Computed values

formula & system & method & remark & shortest interfacial Si-Ru bond, adsorbate Si to substrate Ru [angstrom] \\
\hline
SiH2 adsorbed on Ru(0001), with a full layer of H in fcc hollows & coverage 0.99 per nm², intact & RPBE & a bond of the surface opens & 2.38 \\